formula  system  functional  remark  result
*CH3CH(CH3)OH → *CH3CH(CH3)O + *H on Mo(110) predosed with chlorine to 8.0 atoms nm⁻²  slab cell with a surface area of 1.12 nm²  rev-vdW-DF2  this method missed its lab check on clean surfaces' barriers  transition-state destabilization relative to the clean surface, both energies referenced to the gas (positive = less stable) 0.96 eV
Co adatom at a close-packed V(110) step  -  r2SCAN+rVV10  the adatom is metastable, as it's lower once it enters or rearranges the surface; the program warned about an electronic state; functionals disagree on its spin  E_step − E_terrace (adatom at the lower step edge) -0.369 eV
hydroxylated monoclinic HfO2(-111) surface (2.3 terminal OH/nm², 2.3 bridging OH/nm²)  C atom (in C8H18HfO2; bonded to 3 H and C; one of 6 alike) of the adsorbed product of the step O-H* + O-Hf(OtBu)3* → (O)2Hf(OtBu)2* + tBuOH (earlier: Hf(OtBu)4 binds at O-H and loses OtBu as tBuOH), surface coverage 0.76 nm⁻²  PBEsol ΔSCF on r2SCAN+rVV10 geometries  its lab check passed, but had no case like this; the product may have lower forms  C 1s BE (vs. E_vac of the adsorbate-free surface, one-point calibration to experiment) 289.62 eV
hydroxylated wurtzite ZnO(0001) (5.6 bridging OH/nm²)  Si atom (in C6H16NSi; bonded to 2 H and N, and to O of the surface) of reacted SiH3(NiPr2) (split into C6H16NSi (on O) and H (on Zn)), surface coverage 0.92 nm⁻²  HSE06 ΔSCF on r2SCAN+rVV10 geometries  not checked against measurements; the slab has an unscreened polarization field; other products may be lower  Si 2p3/2 core-level shift with respect to gaseous SiH3(NiPr2) (its Si bound to 3 H and N) -2.06 eV
gaseous ZrH4  -  ωB97X-D3(BJ)  -  electric dipole magnitude 0.00 D
N vacancy close to the Si3N4/Al0.25Ga0.75N interface for the two polar orientations of Al0.25Ga0.75N  5.9 Å into the Al0.25Ga0.75N from interface 2, the N face, (000-1), of Al0.25Ga0.75N against Si3N4, total charge +1, reaction: the N vacancy + H2 → 2 H on its cations  HSE06 + transition-state theory with a kT/h prefactor  one path at one site in one model; not checked against measurements  log10 kr (s⁻¹, ZPE-corrected, T = 125 °C) -15.0; log10 kr (s⁻¹, ZPE-corrected, T = 400 °C) -3.4
Nb in place of one Al atom 2.1 Å below the Al/Ni-terminated NiAl(110) surface  -  RPBE on rescaled rev-vdW-DF2 geometries  the same calculation in rev-vdW-DF2 missed its lab check on pure metals  reaction energy ΔE for host + Nb(s) → Nb-substituted host + Al(s) 1.10 eV; energy of the impurity at this site relative to the same kind of site 4.2 Å deep (negative means more stable here) -0.33 eV
GaN  complex of Cd substituting for Ga and Mg substituting for Ga, charge -1, spin 1/2, about Cs symmetry, nucleus: Cd with 4 N at 2.14 to 2.25 Å, part of the defect, 2.25 Å from the atom with the most spin  r2SCAN on HSE06 geometries  -  spin-up minus spin-down electron count in the atom's Voronoi cell 0.045 electrons